At the DFT-HSE06 level, Hg6 Pb1 Se8 Zn1 (space group Pm) (remark: doubtful: it includes the strain energy of another functional's geometry) shows a formation enthalpy of -0.4 eV atom⁻¹. According to DFT-PBEsol, Ga1 Mg4 Sn5 (space group P4/mmm) has a formation enthalpy of -0.1 eV atom⁻¹. At the OFR2 level, As1 Co1 Ni1 (space group P-62m) shows a formation enthalpy of -0.2 eV atom⁻¹. According to DFT-r2SCAN, La1 Na1 O6 Zr2 (space group P4/mmm) has a formation enthalpy of -3.5 eV atom⁻¹. According to rMS-RPBEl, ordered Ba0.5Sr0.5HBr2 (space group P1) (ordered, space group P1, 67% unlike pairs) (remark: doubtful: it includes the strain energy of another functional's geometry) has a formation enthalpy of -1.6 eV atom⁻¹. According to optPBE-vdW, Sn1 Zr3 (space group Cmcm) (remark: doubtful: it includes the strain energy of another functional's geometry) has a formation enthalpy of -0.3 eV atom⁻¹. According to RPA@PBEsol, ordered CoNiGe0.5Si0.5 (space group P4mm) (remark: doubtful: it includes the strain energy of another functional's geometry) has a formation enthalpy of -0.2 eV atom⁻¹. At the RPA@r²SCAN level, PdNi2Si4 (space group R-3m) shows a formation enthalpy of -0.3 eV atom⁻¹. At the rSCAN level, ordered Sn0.25Ge0.75Se (space group Pmmm) shows a formation enthalpy of -0.2 eV atom⁻¹. At the MS-B86bl level, Cr1 Fe2 Mo1 Ti4 (space group P4/mmm) (remark: doubtful: the cells may be in different spin or electronic states, so their differences needn't come from the stated change) shows a formation enthalpy of -0.1 eV atom⁻¹. At the DFT-PBEsol level, N6 Ta5 W3 (space group C2/m) shows a formation enthalpy of -0.8 eV atom⁻¹. According to DFT-PBEsol, C3 Ge4 Pb1 Si6 (space group Cm) has a formation enthalpy of 0.2 eV atom⁻¹. At the PET-OMat-S (machine-learned potential) level, Co1 Mo1 Si1 (space group F-43m) shows a formation enthalpy of -0.2 eV atom⁻¹. At the vdW-DF-cx level, Al1 Ir2 V1 (space group Fm-3m) (remark: doubtful: it includes the strain energy of another functional's geometry) shows a formation enthalpy of -0.6 eV atom⁻¹. Experimentally, FeSi (P213) has a formation enthalpy of -75 kJ/mol. At the PET-OMat-S (machine-learned potential) level, B2 iron monosilicide shows a formation enthalpy of -0.5 eV atom⁻¹. According to DFT-r2SCAN, ordered AgGe0.5Si0.5Te2 (space group Fmm2) has a formation enthalpy of 0.0 eV atom⁻¹. At the DFT-r2SCAN level, Al4 O4 Si1 (space group Cmc21) shows a formation enthalpy of -2.3 eV atom⁻¹. According to DFT-PBEsol, Mg2 O3 Te2 Zn3 (space group P1) has a formation enthalpy of -1.2 eV atom⁻¹. According to DFT-PBEsol, Nb3CrAl2B2 (space group P3m1) has a formation enthalpy of -0.3 eV atom⁻¹. According to SOGGA, B2 Co3 Pt1 (space group Fmm2) (remark: doubtful: it includes the strain energy of another functional's geometry) has a formation enthalpy of -0.2 eV atom⁻¹. At the AM05 level, Pd1 Te5 (space group Cmmm) (remark: doubtful: it includes the strain energy of another functional's geometry) shows a formation enthalpy of -0.1 eV atom⁻¹. At the DFT-PBEsol level, As1 Cs1 Na2 (space group R-3m) shows a formation enthalpy of -0.3 eV atom⁻¹. According to DFT-HSE06, Al1 Mn5 Si2 (space group I4/mmm) (remark: doubtful: it relaxed to a cell whose proportions differ from the given one's by over 8%) has a formation enthalpy of 0.0 eV atom⁻¹. According to r²SCAN+rVV10, C6H10Cl4N4Pt (space group P-1) has a formation enthalpy of -0.3 eV atom⁻¹. According to DFT-PBEsol, La4 P1 Se3 (space group I4/mmm) has a formation enthalpy of -2.0 eV atom⁻¹. At the DFT-PBEsol level, Fe2Co7Pt3 (space group Cm) shows a formation enthalpy of 0.0 eV atom⁻¹. According to PET-OMAD-S (machine-learned potential), Sb2 Sr1 Ti1 (space group R-3m) has a formation enthalpy of -0.7 eV atom⁻¹. At the DFT-HSE06 level, Ag2 Cd1 Ge1 S1 Se3 (space group Amm2) shows a formation enthalpy of -0.4 eV atom⁻¹. At the DFT (LDA) level, Re2 S4 Se2 Ta1 (space group P3m1) (remark: doubtful: it includes the strain energy of another functional's geometry) shows a formation enthalpy of -0.6 eV atom⁻¹. According to DFT-HSE06, Cd1 N4 Sr1 Ti2 (space group P4mm) has a formation enthalpy of -1.1 eV atom⁻¹. At the WC level, Sb1 Sc1 Y1 (space group P4/nmm) shows a formation enthalpy of -0.9 eV atom⁻¹. At the SevenNet-l3i5+D3(BJ) (machine-learned potential) level, CO2 (space group P42/mnm) shows a formation enthalpy of -1.3 eV atom⁻¹.